Formula	Symmetry	System	Functional	Remark	Result
La<sub>6</sub>As<sub>5</sub>Te (0 1 0) surface	C2/m, No. 12	terminated by 2 As over 2 La and, on the other side, terminated by La<sub>2</sub>AsTe over 2 As	r²SCAN+rVV10	-	surface energy averaged over both terminations 1.22 J m-2; tensile surface stress averaged over both faces and all in-plane directions 0.9 N/m
orthorhombic ZnSb	-	point defect N<sub>Sb</sub>	r²SCAN with HSE06 band edges	-	zero-phonon energy for hole capture at a centre of charge -1 0.36 eV; relaxation energy for hole capture in charge state -1 0.11 eV; ⟨ħω⟩ (h⁺ capture, initial q = -1) 17 meV; lower-bound estimate of the Huang–Rhys parameter S for hole trapping in charge state -1 6.3; classical activation barrier to radiationless hole capture at a centre of charge -1 0.16 eV; free-to-bound emission peak (radiative hole capture, initial q = -1) 0.26 eV
A15 V<sub>3</sub>Si	-	point defect Va<sub>Si</sub><sup>0</sup>, silicon-rich environment	r2SCAN meta-GGA	ends as V on Si's site beside a vacancy of V	formation energy E<sub>f</sub> 4.42 eV
magnesite (MgCO3)	R-3c	Sc on Mg's site	DD-RSH-CAM	-	ε(-2/-3) − E<sub>v</sub> 9.16 eV; E<sub>c</sub> − ε(-2/-3) 0.99 eV
Yb5Pb3	P63/mcm	dilute Cu solute	r2SCAN meta-GGA	it replaces Pb; with a chemical potential of -0.84 eV for the replaced atom	E<sub>sol</sub> relative to the pure solute element 1.08 eV
diamond-cubic Ge	Fd-3m	interstitial Na	DD-RSH-CAM	-	ε(+1/0) − E<sub>v</sub> 0.69 eV; E<sub>c</sub> − ε(+1/0) 0.00 eV
CaPbO<sub>3</sub> (1 0 0) surface	Pnma, No. 62	terminated by 2 O over CaO, from the bulk band edges	HSE06 hybrid DFT	-	electron affinity 5.55 eV
Ca<sub>2</sub>FeN<sub>2</sub> (0 0 1) surface	C2/m, No. 12	terminated by Ca over N, from the bulk band edges	r2SCAN meta-GGA	-	valence band maximum below the vacuum level 2.34 eV